Calculated properties

AuS<sub>2</sub>Ta<sub>14</sub> (R-3)
functional: DFT (r2SCAN)
imaginary part of the interband dielectric function at 3 eV: 19
imaginary part of the interband dielectric function at 5 eV: 11

La<sub>2</sub>Pt<sub>3</sub>Si<sub>4</sub>Tc (P-4m2)
functional: DFT (r2SCAN)
reflectivity at 450 nm: 46 %
reflectivity at 550 nm: 49 %
reflectivity at 633 nm: 54 %
reflectivity at 650 nm: 53 %